DFT results

Task: estimate the HSE result for the point defect Y_i× in Y2TaNbSi2 in P-4m2, No. 115 (relative to the pure elements, supercell of 24 atoms) (remark: doubtful: it includes the strain energy of another functional's geometry).
Answer: formation energy 3.8 eV

Task: estimate the HSE result for the point defect V_Al× in BaAl2Se2Te2 in Cccm, No. 66 (relative to the pure elements, supercell of 28 atoms).
Answer: formation energy 4.0 eV